Relaxed structures from a DFT study of these cases:
- the reaction NiCl2* + TMEDA(g) → NiCl2(TMEDA)* (TMEDA = tetramethylethylenediamine) at the added Ni atom (originally bonded to 3 Ni) on Ni(111) with an adatom
- the reaction NiCl2(TMEDA)* → NiCl2(TMEDA)(g) (TMEDA = tetramethylethylenediamine) at the added Ni atom (originally bonded to 3 Ni) on Ni(111) with an adatom
- the reaction Ni* + 2 HCl(g) + TMEDA(g) → NiCl2(TMEDA)(g) + H2(g) (TMEDA = tetramethylethylenediamine) at the added Ni atom (originally bonded to 3 Ni) on Ni(111) with an adatom
- the etch reaction Ni(s) + 2 HCl(g) + TMEDA(g) → NiCl2(TMEDA)(g) + H2(g) (TMEDA = tetramethylethylenediamine) of bulk Ni (Fm-3m)
- the added Ni atom (originally bonded to 3 Ni) carrying 2 Cl on Ni(111) with an adatom
- the added Ni atom (originally bonded to 3 Ni) carrying 2 Cl and 1 TMEDA (TMEDA = tetramethylethylenediamine) on Ni(111) with an adatom

They can include metastable forms and reference structures, such as a clean host or a free molecule. Learned potentials proposed many of the starting structures, and made any amorphous part.

A slab (C6Cl2H16N2Ni76, net moment 58 μB), relaxed in r2SCAN+rVV10 with the first 25 atoms held:
102
Lattice="12.2514 0 0 6.1257 10.61 0 0 0 25" pbc="T T F"
Ni 1.225 0.707 6
Ni 3.675 0.707 6
Ni 6.126 0.707 6
Ni 8.576 0.707 6
Ni 11.026 0.707 6
Ni 2.45 2.829 6
Ni 4.901 2.829 6
Ni 7.351 2.829 6
Ni 9.801 2.829 6
Ni 12.251 2.829 6
Ni 3.675 4.951 6
Ni 6.126 4.951 6
Ni 8.576 4.951 6
Ni 11.026 4.951 6
Ni 13.477 4.951 6
Ni 4.901 7.073 6
Ni 7.351 7.073 6
Ni 9.801 7.073 6
Ni 12.251 7.073 6
Ni 14.702 7.073 6
Ni 6.126 9.195 6
Ni 8.576 9.195 6
Ni 11.026 9.195 6
Ni 13.477 9.195 6
Ni 15.927 9.195 6
Ni 2.45 1.414 7.974
Ni 4.901 1.413 7.976
Ni 7.361 1.425 8.003
Ni 9.806 1.418 7.968
Ni 12.238 1.425 7.998
Ni 3.693 3.547 7.998
Ni 6.112 3.54 7.99
Ni 8.585 3.53 7.954
Ni 11.025 3.54 7.973
Ni 13.479 3.539 7.976
Ni 4.894 5.642 7.996
Ni 9.789 5.646 8.015
Ni 7.347 5.666 7.955
Ni 12.244 5.658 7.974
Ni 14.702 5.661 7.98
Ni 6.099 7.801 7.997
Ni 8.573 7.77 7.977
Ni 11.017 7.776 7.966
Ni 13.473 7.78 7.972
Ni 15.949 7.789 8.018
Ni 7.348 9.901 7.967
Ni 9.796 9.899 7.972
Ni 12.245 9.901 7.967
Ni 14.701 9.902 7.963
Ni 17.155 9.882 8.005
Ni 0.024 0.007 9.941
Ni 7.373 4.227 9.879
Ni 12.275 4.264 9.942
Ni 6.104 6.407 9.904
Ni 7.357 8.5 9.949
Ni 9.791 8.481 9.949
Ni 14.669 8.488 9.945
Ni 13.452 10.59 9.942
Ni 15.907 10.597 9.908
Ni 1.243 2.125 9.953
Ni 3.666 2.105 9.954
Ni 6.115 2.096 9.956
Ni 8.557 2.099 9.99
Ni 11.051 2.114 9.991
Ni 14.693 4.247 9.956
Ni 9.808 4.263 10.001
Ni 8.526 6.361 9.989
Ni 11.019 6.38 9.952
Ni 13.463 6.371 9.951
Ni 15.904 6.365 9.95
Ni 12.232 8.484 9.954
Ni 8.577 10.604 9.953
Ni 11.015 10.592 9.952
Ni 4.91 4.237 10.119
Ni 17.143 8.515 10.219
Cl 9.804 2.812 11.844
Ni 6.762 5.319 11.786
H 15.009 9.482 12.234
H 7.253 8.104 12.322
H 10.806 0.231 12.431
Cl 5.034 4.001 12.415
H 9.248 6.949 12.488
H 15.12 7.727 12.499
N 16.974 8.737 12.456
H 6.295 10.15 12.612
H 5.002 6.705 12.809
C 15.536 8.696 12.784
C 17.5 10.039 12.903
C 5.349 7.649 13.239
C 6.871 7.686 13.262
H 9.356 5.435 13.398
N 7.449 6.326 13.388
C 8.921 6.434 13.393
H 15.381 8.855 13.861
H 17.409 10.137 13.995
H 7.244 8.311 14.086
H 9.258 6.991 14.276
H 4.963 7.705 14.268
C 7.019 5.687 14.647
H 7.483 4.704 14.715
H 5.94 5.556 14.655
H 7.328 6.295 15.508

A slab (C6Cl2H16N2Ni76, net moment 57.2 μB), relaxed in r2SCAN+rVV10 with the first 25 atoms held:
102
Lattice="12.2514 0 0 6.1257 10.61 0 0 0 25" pbc="T T F"
Ni 1.225 0.707 6
Ni 3.675 0.707 6
Ni 6.126 0.707 6
Ni 8.576 0.707 6
Ni 11.026 0.707 6
Ni 2.45 2.829 6
Ni 4.901 2.829 6
Ni 7.351 2.829 6
Ni 9.801 2.829 6
Ni 12.251 2.829 6
Ni 3.675 4.951 6
Ni 6.126 4.951 6
Ni 8.576 4.951 6
Ni 11.026 4.951 6
Ni 13.477 4.951 6
Ni 4.901 7.073 6
Ni 7.351 7.073 6
Ni 9.801 7.073 6
Ni 12.251 7.073 6
Ni 14.702 7.073 6
Ni 6.126 9.195 6
Ni 8.576 9.195 6
Ni 11.026 9.195 6
Ni 13.477 9.195 6
Ni 15.927 9.195 6
Ni 2.451 1.417 7.983
Ni 4.896 1.413 7.974
Ni 7.347 1.418 7.974
Ni 9.805 1.421 7.976
Ni 12.253 1.417 7.975
Ni 3.693 3.547 8.013
Ni 6.104 3.545 8.008
Ni 8.575 3.54 7.964
Ni 11.047 3.545 7.988
Ni 13.46 3.546 8.003
Ni 4.901 5.632 8.009
Ni 12.252 5.643 7.985
Ni 7.357 5.662 7.96
Ni 9.803 5.656 7.954
Ni 14.702 5.656 7.973
Ni 6.129 7.782 7.977
Ni 8.591 7.79 7.989
Ni 11.014 7.792 7.989
Ni 13.471 7.777 7.983
Ni 15.928 7.779 7.973
Ni 7.355 9.904 7.973
Ni 9.803 9.88 8.009
Ni 12.249 9.903 7.974
Ni 14.7 9.906 7.968
Ni 17.154 9.906 7.972
Ni 3.676 2.106 9.948
Ni 8.572 2.116 9.936
Ni 11.024 2.107 9.949
Ni 7.358 4.239 9.931
Ni 9.787 4.221 9.913
Ni 14.699 4.249 9.941
Ni 8.572 6.35 9.912
Ni 6.132 6.388 9.921
Ni 11.034 6.371 9.881
Ni 15.92 6.385 9.946
Ni 2.44 0.004 9.962
Ni 4.911 0.008 9.956
Ni 7.356 0 9.957
Ni 12.248 -0.001 9.957
Ni 1.224 2.11 9.954
Ni 6.132 2.103 9.95
Ni 13.489 6.381 9.95
Ni 7.338 8.499 9.952
Ni 12.268 8.502 9.951
Ni 14.709 8.503 9.959
Ni 17.148 8.497 9.95
Ni 15.926 10.608 9.952
Ni 12.242 4.255 10.117
Ni 9.799 8.476 10.11
Ni 4.91 4.251 10.206
H 7.229 5.153 11.739
Ni 9.888 5.597 11.838
H 8.654 2.789 12.347
Cl 9.738 7.89 12.326
H 2.915 3.471 12.421
N 4.86 4.292 12.448
Cl 11.999 4.703 12.358
H 4.228 2.278 12.531
H 3.343 5.745 12.509
H 4.978 6.41 12.547
H 6.446 2.988 12.767
C 7.224 5.001 12.837
C 3.889 3.262 12.867
C 4.349 5.597 12.909
C 6.143 3.972 13.133
C 8.913 3.252 13.302
N 8.619 4.696 13.255
H 6.979 5.979 13.252
H 9.982 3.121 13.461
H 3.783 3.255 13.961
H 4.301 5.627 14.008
H 8.361 2.757 14.111
H 5.949 3.89 14.214
H 8.762 6.358 14.539
C 8.909 5.28 14.579
H 9.951 5.077 14.827
H 8.266 4.844 15.354

A slab (C6Cl2H16N2Ni76, net moment 57.7 μB), relaxed in r2SCAN+rVV10 with the first 25 atoms held:
102
Lattice="12.2514 0 0 6.1257 10.61 0 0 0 25" pbc="T T F"
Ni 1.225 0.707 6
Ni 3.675 0.707 6
Ni 6.126 0.707 6
Ni 8.576 0.707 6
Ni 11.026 0.707 6
Ni 2.45 2.829 6
Ni 4.901 2.829 6
Ni 7.351 2.829 6
Ni 9.801 2.829 6
Ni 12.251 2.829 6
Ni 3.675 4.951 6
Ni 6.126 4.951 6
Ni 8.576 4.951 6
Ni 11.026 4.951 6
Ni 13.477 4.951 6
Ni 4.901 7.073 6
Ni 7.351 7.073 6
Ni 9.801 7.073 6
Ni 12.251 7.073 6
Ni 14.702 7.073 6
Ni 6.126 9.195 6
Ni 8.576 9.195 6
Ni 11.026 9.195 6
Ni 13.477 9.195 6
Ni 15.927 9.195 6
Ni 2.451 1.419 7.977
Ni 4.897 1.413 7.967
Ni 7.347 1.413 7.971
Ni 9.805 1.415 7.974
Ni 12.252 1.417 7.972
Ni 3.694 3.547 8.012
Ni 6.106 3.544 8.004
Ni 8.576 3.534 7.964
Ni 11.041 3.541 7.984
Ni 13.462 3.546 8
Ni 4.901 5.632 8.007
Ni 12.249 5.642 7.999
Ni 7.367 5.666 7.984
Ni 9.797 5.663 7.966
Ni 14.701 5.655 7.972
Ni 6.124 7.784 7.976
Ni 8.581 7.783 7.975
Ni 11.021 7.785 7.992
Ni 13.473 7.775 7.978
Ni 15.926 7.778 7.972
Ni 7.351 9.904 7.974
Ni 9.807 9.886 8.001
Ni 12.249 9.9 7.973
Ni 14.699 9.903 7.97
Ni 17.152 9.905 7.971
Ni 1.228 2.106 9.946
Ni 3.677 2.103 9.945
Ni 6.131 2.097 9.945
Ni 8.57 2.109 9.932
Ni 11.021 2.102 9.948
Ni 7.356 4.235 9.927
Ni 9.785 4.228 9.905
Ni 14.702 4.251 9.942
Ni 6.115 6.386 9.921
Ni 11.05 6.358 9.917
Ni 15.917 6.381 9.948
Ni 7.327 8.509 9.946
Ni 17.14 8.496 9.949
Ni 2.443 0.011 9.955
Ni 4.911 0.006 9.956
Ni 12.244 0.002 9.957
Ni 8.585 6.371 9.997
Ni 13.491 6.379 9.953
Ni 9.801 8.501 10.027
Ni 12.267 8.495 9.95
Ni 14.704 8.497 9.959
Ni 13.479 10.604 9.957
Ni 15.922 10.603 9.953
Ni 12.248 4.238 10.108
Ni 4.914 4.242 10.199
H 7.346 4.952 11.739
Ni 10.074 5.336 11.942
Cl 9.093 7.462 12.061
H 8.643 2.525 12.265
H 2.903 3.565 12.423
N 4.905 4.238 12.44
Cl 11.994 4.276 12.413
H 4.124 2.276 12.504
H 3.504 5.797 12.553
H 5.181 6.341 12.564
H 6.401 2.814 12.686
C 7.315 4.767 12.834
C 3.864 3.278 12.856
C 4.503 5.569 12.931
C 6.17 3.802 13.095
C 8.903 2.925 13.249
N 8.679 4.38 13.269
H 7.113 5.748 13.265
H 9.96 2.731 13.423
H 8.305 2.415 14.014
H 3.768 3.264 13.951
H 4.481 5.586 14.031
H 5.983 3.691 14.175
C 8.961 4.886 14.625
H 8.859 5.971 14.636
H 9.986 4.624 14.888
H 8.282 4.447 15.367
